BaSiCl4F2 [I4/mmm] by PET-MAD-S 1.6+D3(BJ) (machine-learned potential) (remark: doubtful: the cell and its end members may not have kept one structure) -> ΔE_mix vs. Fm-3m BaSiF6 and Fm-3m BaSiCl6 -22.01 meV atom⁻¹